Formula & Symmetry & Method & Remark & ΔE$_{mix}$ vs. C2/m Ti$_2$V$_2$C$_3$ and C2/m Ti$_2$V$_2$Si$_3$ [meV/atom] \\
\hline
V$_2$Ti$_2$Si$_2$C & Cm & DFT-PBEsol & doubtful: the cell and its end members may not have kept one structure & 73.11 \\